DFT results

compound; system; functional; remark; result
amorphous InGaZnO₄ with a low mass density of 5.53 g cm⁻³; "O atom (bonded to 2 In, 1 Ga and 1 Zn; 3.68 Å from the defect) at interstitial H (charge +1; as a hydroxyl; nearest metals Zn at 2.3 Å, Ga at 2.5 Å, In at 2.6 Å, Zn at 2.8 Å and In at 2.9 Å)"; HSE06 on r²SCAN geometries; "such values missed their lab check; a learned potential made the glass"; quadrupole coupling C_Q of ¹⁷O -3.44 MHz
HCl on OCH₃-functionalized α-cristobalite SiO₂(101) (4.9 OCH₃ per nm²); adsorbed without dissociation, 0.61/nm²; r²SCAN+rVV10; not checked against measurements; adsorption energy (negative if bound) -0.38 eV